* ferroelectric LiTaO$_3$, (11-20) in-plane biaxial strain of +2.4%, no out-of-plane cell relaxation: PET-OMAD-S+D3(BJ) (machine-learned potential) strain energy 11.97 meV per atom, average in-plane stress (tensile positive) 7.374 GPa
* Li₂H₆SeSO₁₀ [P1], biaxially strained by +1.6% in the (010) plane: GGA-PBEsol strain energy 0.791 meV per atom, average in-plane stress (tensile positive) 0.827 GPa
* 3C-SiC [No. 216], uniaxially strained by +1.2% along [001]: GGA-PBEsol strain energy 1.477 meV per atom, uniaxial tensile stress (negative in compression) 3.892 GPa
* TaWS$_4$, free-standing 2D crystal, in-plane ε$_{xx}$ = ε$_{yy}$ = +2.4%: PET-OMat-S (machine-learned potential) strain energy 17.38 meV per atom, mean normal membrane stress (tension positive) 3.531 N/m
* In4Al2B2Sb3As5 [Amm2], +2.25% shear strain between [100] and [010]: MACE-MPA-0 (machine-learned potential) strain energy 0.549 meV per atom, shear stress 0.300 GPa
* RuFeS$_4$ [No. 10], biaxially strained by +1% in the (010) plane: GGA-PBEsol strain energy 2.919 meV per atom, average in-plane stress (tensile positive) 3.439 GPa
* tetradymite-type Sb$_2$SeTe$_2$, biaxially strained by +0.75% in the (0001) plane: PBE+D3(BJ) strain energy 0.781 meV per atom, average in-plane stress (tensile positive) 0.570 GPa
* Y2Sc3N5 [C2/m], -1.6% uniaxial strain along [100]: GGA-PBEsol strain energy 3.535 meV per atom, uniaxial tensile stress (negative in compression) -5.493 GPa
* Sr$_2$ZrTiO$_6$ [No. 225], biaxially strained by +2% in the (111) plane: GGA-PBEsol strain energy 9.536 meV per atom, average in-plane stress (tensile positive) 6.050 GPa
* gamma′-TaCo$_3$, biaxially strained by -0.75% in the (110) plane: EAM (force field) strain energy 1.628 meV per atom, average in-plane stress (tensile positive) -2.827 GPa
* ordered Mg$_{0.75}$Zn$_{0.25}$O [No. 12], biaxially strained by -2.4% in the (001) plane: PET-OMAD-S+D3(BJ) (machine-learned potential) strain energy 12.67 meV per atom, average in-plane stress (tensile positive) -9.490 GPa
* ZnSnO3 [R32], -3.6% biaxial strain in the (0001) plane: rigid-ion Morse (force field) strain energy 30.75 meV per atom, average in-plane stress (tensile positive) -12.93 GPa
* Ni5Cu3In4 [P3m1], +1% uniaxial strain along [0001]: SevenNet-0 (machine-learned potential) strain energy 0.432 meV per atom, uniaxial tensile stress (negative in compression) 0.948 GPa
* ordered Cd$_{0.375}$Zn$_{0.625}$S [No. 156], +3% strain along [1-100], no Poisson relaxation: r²SCAN strain energy 5.501 meV per atom, uniaxial tensile stress (negative in compression) 2.878 GPa
* Mg$_3$CoF$_8$ [No. 65], biaxially strained by +1% in the (100) plane: MACE-MPA-0 (machine-learned potential) strain energy 1.634 meV per atom, average in-plane stress (tensile positive) 2.208 GPa
* Ge$_2$N$_2$O [No. 36], biaxially strained by +0.8% in the (001) plane: GGA-PBEsol strain energy 0.864 meV per atom, average in-plane stress (tensile positive) 1.561 GPa